Calculated properties

Crystal; Symmetry; Method; Elastic stiffness coefficient c13 [GPa]; Elastic stiffness coefficient c33 [GPa]; Elastic stiffness coefficient c44 [GPa]; Poisson's ratio (Voigt–Reuss–Hill average); Aggregate compressional wave velocity V_P [km s⁻¹]; Aggregate shear-wave velocity V_S [km s⁻¹]
Be2CdHgS4; I-4; PBEsol; 61.40; 94.88; 44.47; 0.306; 4.909; 2.596